| formula | space group | functional | result |
|---|---|---|---|
| tetragonal NbCuIn | I4mm | DFT (r2SCAN) | plasma frequency 4.53 eV; rms Fermi velocity 6.12 ×10⁵ m/s; resistivity times mean free path 15.2 ×10⁻¹⁶ Ω m²; lowest plasma frequency 2.69 eV; highest plasma frequency 5.22 eV; resistivity times mean free path along best axis 11.4 ×10⁻¹⁶ Ω m² |
| monoclinic Ca8RhZn2 | C2/m | DFT (r2SCAN) | elastic constant (C11) 36.9 GPa; elastic constant (C12) 18.6 GPa; elastic constant (C13) 20.6 GPa; elastic constant (C22) 42.2 GPa; elastic constant (C23) 18.7 GPa; elastic constant (C33) 44.3 GPa |
| triclinic C38H30CuN4O4 | P-1 | r2SCAN+rVV10 shifted to the HSE06 gap | onset of direct absorption at 1 per μm 3.06 eV; theoretical onset above band gap 0.27 eV; onset of direct absorption at 10 per μm 3.34 eV; direct absorption at 589 nm 0.00 per μm; efficiency of an ideal solar cell 0.5 μm thick by direct absorption 3.5 % |
| monoclinic Ti4Cu2In5 | P2/m | DFT (r2SCAN) | bulk modulus 100 GPa |
| cubic CoTeSe | P213 | DFT (r2SCAN) | shear modulus 50.7 GPa; Young's modulus 124 GPa; Poisson ratio 0.22; density 7.62 g/cm³; hydrostatic bulk modulus 75.3 GPa; universal anisotropy index 0.00 |
| monoclinic Fe2Ni3Pd2 | C2/m | DFT (r2SCAN) | elastic constant (C11) 256 GPa; elastic constant (C12) 161 GPa; elastic constant (C13) 128 GPa; elastic constant (C22) 219 GPa; elastic constant (C23) 182 GPa; elastic constant (C33) 290 GPa |
| Y2Pd5Ag | Pbam | DFT (r2SCAN) | permittivity at 633 nm (ε1) 14; permittivity at 633 nm (ε2) 25 |
| monoclinic RbLaTiS4 | P21/m | r2SCAN+rVV10 shifted to the HSE06 gap | onset of direct absorption at 1 per μm 3.33 eV; theoretical onset above band gap 0.20 eV; onset of direct absorption at 10 per μm 3.53 eV; direct absorption at 589 nm 0.00 per μm; efficiency of an ideal solar cell 0.5 μm thick by direct absorption 2.1 % |
| orthorhombic Y2Cu2Ga3 | Cmcm | DFT (r2SCAN) | volume 18.6 Å³/atom |
| tetragonal Sr3In | P4/mmm | DFT (r2SCAN) | mean interband ε2 from 800 to 2500 nm 29 |
| orthorhombic ordered Mg7Ga0.5Al0.5 | Amm2 | DFT (r2SCAN) | formation energy 0.00 eV/atom |
| Ti2NiPt2CuAl2 | P-4m2 | DFT (r2SCAN) | log moment slope with log volume 6.71; hydrostatic bulk modulus 185 GPa |
| tetragonal Zr4NiAg | P4/mcc | DFT (r2SCAN) | colour CIELAB (L*) 81; colour CIELAB (a*) 4; colour CIELAB (b*) 5; colour CIELAB (C*) 7 |
| monoclinic Ba2SrRhO6 | C2/m | r2SCAN shifted to the HSE06 gap | refractive index at 589 nm (at 23° from b) 2.95; refractive index at 589 nm (at 55° from a) 3.10; refractive index at 589 nm (at 16° from c) 3.19 |
| orthorhombic K2SrCl4 | Pbam | r2SCAN+rVV10 | hole mass (along b) 3.5 m_e; hole mass (along c) 3.8 m_e; hole mass (along a) 5.7 m_e |
| CH2ClI | Pna21 | r2SCAN+rVV10 | mean electron effective mass 2.30 m_e |